| Crystal | Symmetry | Case | Theory | Remark | Result |
|---|---|---|---|---|---|
| RuTi | Pm-3m, no. 221 | vacancy-mediated migration of silver, substituting for Ti, as a complex with a vacant Ti site | RPBE on r2SCAN geometries | not checked against measurements; may not be converged with the cell's size | impurity–vacancy binding energy (positive if attractive) -0.34 eV |
| ZrSiO4 | I41/amd | N on O's site next to N on O's site, charge -1, spin 1/2, about C1 symmetry, nucleus: Zr with 7 O at 2.13 to 2.30 Å and 1 N at 2.16 Å, 2.16 Å from the atom with the most spin | DD-PBE0 on HSE06 geometries | this charge is never the stable one; the isotropic part is numerically unsure by about 3 MHz; the isotropic part lacks core polarization | isotropic ⁹¹Zr HFCC 14.4 MHz |
| Sn replacing Zn near the interface of an amorphous Al2O3 layer on amorphous InGaZn4O7 | - | site in the amorphous InGaZn4O7 film, 3.7 Å off interface 2, CN = 5 (O) | HSE06 hybrid DFT | one site in one model | total spin moment in charge state +2 0.00 μ_B; closest-neighbor bond length of the Sn atom, to O, charge state +2 1.983 Å; IAO charge on the tin atom (q = +2) 1.73 e |
| Ru(10-10) with 4.4×10¹⁴ F/cm² on its terrace | - | etch step *RuO + *F → RuOF(g) (the Ru is an adatom, and takes F from the terrace), in-plane supercell area: 0.92 nm2 | r2SCAN+rVV10 | its electronic state is in doubt; r2SCAN+rVV10's magnetism here may be an artefact; the saddle may be that of another motion | QTAIM charge of the reacting F atom in the transition state -0.61 e |
| a-Y2Si2O7 | - | reaction Si-O + NH3 → Si-NH2 + H-O of one molecule with one Si-O bond, at a 1.64 Å Si–O bond taken as representative, attacked Si coordinated to 4 O, leaving O to 1 Si and 2 Y at angles of 121° and 128° to the bond, IS with the molecule adjacent | r2SCAN+rVV10 | a learned potential made the glass; other bonds change too | d(Si–O) between the attacked and leaving atoms 1.64 Å; Si–N_mol distance at the attacked Si 4.07 Å; d(N_molecule–H_transferred) 1.02 Å; distance d(O–H) between the leaving and transferred atoms 3.18 Å |
| Si-Cl hydrolysis of Si(SiH3)3-Cl by H2O (halogen-etched Si cluster model, aqueous) | - | no extra explicit waters, [etchant] = 1 mol/L, direct path with no adduct formed | r2SCAN-D4/SMD//B3LYP-D4 | this method missed its lab check | overall free-energy barrier ΔG‡ (25 °C, largest climb from the reactants or any earlier minimum) 103.2 kJ mol⁻¹; log10 of the reaction rate per bond in 1/s from the Eyring equation for pure water at 25 °C -5.3 |
| ZnO | - | substitutional boron impurity at the oxygen site, charge state +3, off-site B (interstitial–vacancy-like), free-carrier scattering neglected, defect concentration 1×10²⁰ cm⁻³ | r2SCAN + T-matrix and Boltzmann transport | this method missed its lab check on dopants that give free carriers; the defect's scattering is probably a little low | mean defect-induced phonon scattering rate at 1.5 THz 92 ns⁻¹; mean defect-induced phonon scattering rate at 2 THz 140 ns⁻¹; mean defect-induced phonon scattering rate at 3 THz 160 ns⁻¹; mean defect-induced phonon scattering rate at 4 THz 170 ns⁻¹ |
| hexagonal La2O3 | P-3m1 | Zr on La's site next to interstitial H, charge 0, on the O site with 4 La at 2.37 to 2.45 Å, atom: O with 1 Zr at 2.20 Å and 5 La at 2.62 to 3.24 Å, 2.2 Å from the defect | PBEsol ΔSCF on r2SCAN geometries | such values missed their lab check | ΔEB(O 1s) relative to the same site in the perfect lattice 0.40 eV; O 1s binding energy minus its site-averaged value in the defect-free lattice 0.14 eV |
| HfF4 (100) | - | ligand transfer F* + HCOOH → HCOO* + HF, which hands HCOO to a top Hf atom (originally bonded to 6 F), in-plane supercell area: 1.52 nm2 | ωB97M-V//r2SCAN+rVV10 | r2SCAN+rVV10 missed its lab check on barriers | activation barrier relative to the adsorbed state 1.26 eV; transition state energy with respect to the separated reactants -0.47 eV; backward barrier from the adsorbed product state 0.68 eV |
| 4H-SiC | P63mc, no. 186 | aluminum–aluminum defect pair (Al_Si–Al_Si), 4H polytype, charge 0, spin 1, on the quasi-cubic site of Si and the quasi-cubic site of Si, about Cs symmetry, nucleus: Al with 4 C at 1.96 to 2.00 Å, part of the defect, 1.99 Å from the atom with the most spin, mean of 2 alike | PBEsol on HSE06 geometries | the ground state is unsure; probably depends on the cell's size; the isotropic part lacks core polarization | ²⁷Al isotropic hyperfine coupling constant -7.50 MHz; axial part b of the aluminum-27 hyperfine interaction (A∥ = A_iso + 2b) 1.99 MHz |
| cubic Y2O3 | Ia-3, no. 206 | substitutional iron impurity at the yttrium site, on Y bonded to 6 O at 2.28 Å on average, magnetization 4 μB per cell at charge +1 and 5 μB per cell at charge 0 | HISS | this method missed its lab check | trap level Et − Ev (+/0) 1.05 eV; trap depth Ec − Et (+/0) 5.37 eV |
| amorphous InGaO_x (In/Ga = 1/1) | - | O atom (bonded to 1 In and 2 Ga; 2.70 Å from the defect) at interstitial H (charge -1; as H on metal; nearest metals In at 1.8 Å, Ga at 2.9 Å, Ga at 3.0 Å, Ga at 3.2 Å and Ga at 3.3 Å) | LAK on r2SCAN geometries | such values missed their lab check; a learned potential made the glass; usually not the lowest form at this charge | ¹⁷O quadrupolar coupling constant C_Q 4.88 MHz |
| dissociation step *CHCHCCHCH → *CHCHCCH + *CH on the (100) facet of Ir | - | - | RPBE//rev-vdW-DF2 | - | activation energy from the adsorbed reactant 1.42 eV |
| amorphous HfO2 with 6.7 OH per nm² | - | surface Hf atom (bonded to 7 O, and to Cl of the adsorbate; 3.6 Å below the adsorbate-free surface's top heavy atom) beside intact adsorbed WCl6, coverage 0.84 per nm² | PBEsol ΔSCF on r2SCAN+rVV10 geometries | its lab check passed, but had no case like this; one small patch, and a learned potential made the glass; its calibration, in a metal, may not carry over; at best metastable, as a reacted form is lower; a bond of the surface opens; less sure for a transition metal in a compound | Hf 4f7/2 core ionization energy (relative to the vacuum level of the surface with no adsorbate, calibrated using one experimental peak) 20.56 eV |
| the gas-phase protolysis SiBr4 + CH3C(O)OH → SiBr3OC(CH3)(O) + HBr | - | - | r2SCAN-D4//ωB97X-D3(BJ) | - | H(products) − H(reactants) at 298 K -5.8 kJ mol⁻¹ |
| the aqueous cleavage of the Si-N bond of Si(OSiH3)3-NHSiH3 (a cluster model of silicon oxynitride) by F⁻ with NH4⁺ | - | 3 further explicit waters, etchant at 1 mol/L, its parts already together, associative path | LC-ωPBE-D3(BJ)/SMD//B3LYP-D4 | this method missed its lab check; the change with temperature is unreliable; ωB97M-V's Si-N barriers are far below those from measured etch rates | log10 k (Eyring, per bond, k in s⁻¹, 80 °C, 1 M preassociated etchant) 3.3 |